Crystal	Symmetry	Case	Theory	Ionization potential [eV]	experiment
(10-10)-oriented hexagonal CsMgCl$_{3}$ surface	-	-	DFT-r2SCAN	6.49	-
Na2Mg(SO3)2·2H2O	P-1	(001) surface	r2SCAN+rVV10	5.87	-
(111)-oriented alpha-Li$_{2}$O surface	-	-	DFT-r2SCAN	4.10	-
(111)-oriented antifluorite Mg$_{2}$Ge surface	Fm-3m	-	DFT-r2SCAN	3.32	-
Pb2HfO4	Pbam	(110) surface	r2SCAN+rVV10	5.15	-
(100)-oriented cubic perovskite PbTiO$_{3}$ surface	-	-	DFT-r2SCAN	5.62	PbTiO3 (P4mm): ionisation energy = 6.9 eV (valence band maximum relative to vacuum)
(100)-oriented AgInS$_{2}$ surface	Pnma	-	DFT-r2SCAN	6.16	-
(110)-oriented NH$_{4}$CuF$_{3}$ surface	Fdd2	-	r2SCAN+rVV10	6.13	-
(100)-oriented NaAgF$_{4}$ surface	I4/mcm	-	DFT-r2SCAN	9.05	-
(10-10)-oriented Mg$_{3}$MoN$_{4}$ surface	P6$_{3}$mc	-	DFT-r2SCAN	4.75	-
(0001)-oriented In$_{6}$IrO$_{12}$ surface	R-3	-	DFT-r2SCAN	6.48	-
thoreaulite (SnTa$_{2}$O$_{6}$)	-	(100) surface	DFT-r2SCAN	5.40	-
(001)-oriented AgFeF$_{5}$ surface	C2/c	-	r2SCAN+U	8.47	-
Re3HSe4	C2/m	(110) surface	r2SCAN+rVV10	5.50	-
(0001)-oriented Ba$_{4}$HfIr$_{2}$O$_{12}$ surface	R-3m	-	DFT-r2SCAN	4.21	-
Zn2Ti3O8	Cmce	(130) surface	DFT-r2SCAN	7.46	-
BeWN2	Pnnm	(010) surface	DFT-r2SCAN	3.17	-
FeWBr3Cl3	Pmma	(011) surface	r2SCAN+U+rVV10	6.72	-
(01-12)-oriented NASICON-type LiTi$_{2}$(PO$_{4}$)$_{3}$ surface	-	-	DFT-r2SCAN	7.68	-
NaInS2	P-4m2	(001) surface	DFT-r2SCAN	4.37	-
(210)-oriented NaCl-type SnS surface	-	-	r2SCAN+rVV10	4.36	SnS (Pnma): ionisation energy = 4.71 eV (single crystal, 300 K, XPS)
(110)-oriented chalcopyrite BeCN$_{2}$ surface	I-42d	-	DFT-r2SCAN	6.37	-
Zn2SeS	Pna21	(320) surface	DFT-r2SCAN	6.21	-
(110)-oriented Ca$_{2}$NiN$_{2}$ surface	I4/mmm	-	DFT-r2SCAN	3.77	-
CaF2	P42/mnm	(110) surface	DFT-r2SCAN	8.54	CaF2 (Fm-3m): ionisation energy = 11.96 eV (printed as work function, Fermi energy plus half the gap)
(001)-oriented Zn$_{3}$SnGe$_{2}$Sb$_{2}$Te$_{2}$ surface	I-4m2	-	r2SCAN+rVV10	4.57	-
(010)-oriented Tl$_{2}$CdSe$_{2}$ surface	Ibam	-	r2SCAN+rVV10	5.13	-
(10-2)-oriented La$_{2}$Co$_{3}$O$_{7}$ surface	P2$_{1}$	-	DFT-r2SCAN	4.63	-
(01-12)-oriented HgNi$_{3}$O$_{4}$ surface	P-3m1	-	r2SCAN+U	5.13	-
(112)-oriented Ca$_{2}$AlOsO$_{6}$ surface	P2$_{1}$/c	-	DFT-r2SCAN	4.85	-
(001)-oriented CuCdNb$_{4}$Br$_{4}$F$_{24}$ surface	P-1	-	r2SCAN+rVV10	8.10	-
(10-14)-oriented NaYS$_{2}$ surface	R-3m	-	DFT-r2SCAN	5.40	-